Ca2NbPt3Ge4 [P-4m2, #115], neutral interstitial H atom, 30 atoms per supercell by r2SCAN => density of states within about 0.4 eV of the Fermi energy 0.422 states/eV per atom
CrRu3 [Pmmn, #59] by r2SCAN => density of states within about 0.2 eV of the Fermi energy 0.968 states/eV per atom
NbWMo4 (100) [Cmm2, #35], 9.5 Å thin film by rev-vdW-DF2 => electron work function 3.83 eV
15R-ZnS [R3m], Br substituting for S (site 1 of 5), 1 in 15 by r2SCAN+D3(BJ) => substitutional energy 2.59 eV
Pd6ZnIn5 [C2/m, #12], Pd-site Co (next to 7 In, 6 Pd and 1 Zn), 1 out of 12 by r2SCAN => density of states within about 0.4 eV of the Fermi energy 0.322 states/eV per atom, spin polarization around the Fermi energy -5.59 %, maximum local spin moment 1.767 μB
SrAg6Zn6 [C2/m, #12], Zn-site Al (site 1 of 2), 1 out of 12 by MACE-MPA-0 (machine-learned potential) => substitutional energy -0.04 eV
Ta2MoVS8 [Pmm2, #25] by vdW-DF-C09 => density of states within about 0.4 eV of the Fermi energy 0.511 states/eV per atom, spin polarization around the Fermi energy -6.29 %, maximum local spin moment 0.905 μB
Fe2Sb2SeS [P-1, #2] by MS-PBEl (remark: doubtful) => direction-averaged hole mass mh (harmonic mean) 1.181 mₑ
Nb5Au [Cmmm, #65] by r2SCAN => density of states within about 0.2 eV of the Fermi energy 0.859 states/eV per atom
Hg7Se2Te5 [Cm, #8], Te-site Bi (site 2 of 5), Bi doping level: 20% by HSE06 => calculated E_LUMO − E_HOMO 0.000 eV
Mg5Ni (110) [P4/mmm, #123], 8.8 Å thin film by r2SCAN => mean nearest-neighbour distance 2.832 angstrom, slab thickness d between the centres of the outermost atoms 6.782 angstrom, closest atom–atom distance 2.473 angstrom
AuSn2Bi (11-20) [R-3m, #166], 6.4 Å thin film by PBEsol => E_surf 0.61 J m⁻²
ordered Hf0.25Zr0.75O2 [Pm, #6] by MACE-MPA-0 (machine-learned potential) => G_VRH 80.14 GPa, aggregate Young's modulus Y (VRH) 213.3 GPa, highest zone-center phonon frequency of the computed cell 661.7 1/cm, energy of mixing ΔE_mix (reference states: HfO2 and ZrO2, both in space group Pnma) 0.432 meV per atom, Poisson's ratio νH in the Hill approximation 0.331, longitudinal sound velocity vl (polycrystalline) 6.425 km s⁻¹
Ca2MgPd3Sb4 [P-4m2], neutral Sb vacancy (site 1 of 3), 30-atom cell, from the pure elements by PBEsol => defect formation enthalpy ΔHf 0.90 eV
Mg2SnSiN4 [P2221], neutral N vacancy (next to 1 Si), 32-atom cell by r2SCAN => calculated maximum gap around the Fermi energy 1.713 eV, calculated E_LUMO − E_HOMO 0.314 eV
BaPt2As [Fddd] by r2SCAN => volume 27.7 Å³ per atom
Ti8Al2C3N3 [P-3m1, #164] by PBEsol => bulk elastic modulus 195 GPa
Na3SbO4 [P4_122, #91] by HSE06 => calculated band gap Eg 4.14 eV
BaLaAsSe [R3m, #160] by PBEsol => G_VRH 30.34 GPa, aggregate Young's modulus Y (VRH) 76.26 GPa, stiffness matrix element C11 91.23 GPa, stiffness matrix element C12 28.17 GPa, stiffness matrix element C13 37.33 GPa, stiffness matrix element C33 82.24 GPa
Sr2Ag6In (11-20) [P-3m1, #164], 12.3 Å thin film by TM => density of states within about 0.2 eV of the Fermi energy 0.476 states/eV per atom
MgPrPtIn3 [Pmma, #51] by MVS => calculated band gap Eg 0.00 eV
Sc5Pt4Zn (110) [P4/mmm, #123], 9.4 Å thin film by r2SCAN => electron work function 3.70 eV
RuCoCuAl (110) [F-43m, #216], 8.2 Å thin film by PBEsol => electron work function 4.71 eV
YMnVSi2 [I-4m2, #119] by PET-OMat-S (machine-learned potential) => frequency of the lowest Γ-point optical mode (negative values denote imaginary frequencies) 80.82 1/cm
Mg2ZrRh [P4mm] by HSE06 => density of states within about 0.4 eV of the Fermi energy 0.472 states/eV per atom
In4Ga4P3As5 [P3m1, #156], Ga-site Si (site 3 of 4), 1 out of 12 by r2SCAN => calculated E_LUMO − E_HOMO 0.000 eV
USbAsO6 [Cm] by r2SCAN+D3(BJ) => volume 14.3 Å³ per atom
SrLaPt2As2 [P-3m1, #164] by PBEsol => density of states within about 0.2 eV of the Fermi energy 0.316 states/eV per atom, G_VRH 40.29 GPa, aggregate Young's modulus Y (VRH) 105.7 GPa, stiffness matrix element C11 193.5 GPa, stiffness matrix element C12 114.2 GPa, stiffness matrix element C13 43.28 GPa
MgHgZn2Te4 [R3m, #160] by MS-PBEl => calculated maximum gap around the Fermi energy 0.640 eV, calculated E_LUMO − E_HOMO 0.640 eV
V3Mo2Rh [P4/mmm, #123] by r2SCAN => density of states within about 0.4 eV of the Fermi energy 0.841 states/eV per atom
Sc3Mn2PdGe3 [Amm2], (010) surface, 16.9 Å film by PBEsol (remark: not the ground state) => density of states within about 0.2 eV of the Fermi energy 0.824 states/eV per atom, spin polarization around the Fermi energy -26.48 %, maximum local spin moment 3.170 μB
Sr2Pd3 (110) [Cmce, #64], 7.2 Å thin film by PBEsol => electron work function 3.26 eV